Calculated properties

compound  system  functional  remark  Ga 1s binding energy shift without final-state effects, relative to the Ga average in the defect-free film [eV]  initial-state gallium 1s core-electron binding energy minus that of the same atom without the defect [eV]
amorphous gallium zinc oxide with an atomic Ga:Zn ratio of 1:2  Ga atom (bonded to 4 O; 2.46 Å from the defect) at interstitial H (charge +1; as a hydroxyl; nearest metals Zn at 2.2 Å, Ga at 2.5 Å, Zn at 2.5 Å, Zn at 2.9 Å and Ga at 3.0 Å)  DFT (r2SCAN)  not checked against measurements; a learned potential made the glass; without the cell's charged background, about 0.2 eV higher per unit of positive charge; with the core hole its sign may differ  0.17  0.34
amorphous form of InGaZnO$_4$  Ga atom (bonded to 4 O; 3.91 Å from the defect) at interstitial H (charge +1; as a hydroxyl; nearest metals Ga at 2.5 Å, Ga at 2.5 Å, In at 2.8 Å, In at 2.8 Å and Ga at 3.2 Å)  DFT (r2SCAN)  not checked against measurements; a learned potential made the glass; includes a lasting rearrangement of the glass; without the cell's charged background, about 0.2 eV higher per unit of positive charge; with the core hole its sign may differ  -0.34  -0.17
In-Ga-Zn oxide (amorphous, 2:3:1 metal atomic ratio)  Ga atom (neighbours O at 1.88, 1.91, 1.98 and 2.06 Å; H at 1.70 Å; nearest metal Ga at 3.25 Å; 1.7 Å from the defect) at interstitial H (charge -1; as H on metal; nearest metals Ga at 1.7 Å, In at 2.2 Å, Ga at 2.8 Å, Zn at 2.9 Å and In at 3.0 Å)  DFT (r2SCAN)  not checked against measurements; a learned potential made the glass; usually not the lowest form at this charge; includes a lasting rearrangement of the glass; without the cell's charged background, about 0.2 eV higher per unit of positive charge; with the core hole its sign may differ  0.05  0.15
amorphous gallium zinc oxide with an atomic Ga:Zn ratio of 1:5  Ga atom (bonded to 4 O; 3.45 Å from the defect) at an O vacancy (charge 0; the missing O was bonded to 2 Ga and 1 Zn; nearest metals Ga at 1.3 Å, Ga at 1.5 Å, Zn at 2.6 Å, Zn at 3.1 Å and Zn at 3.1 Å)  DFT (r2SCAN)  not checked against measurements; a learned potential made the glass; with the core hole its sign may differ  0.10  0.18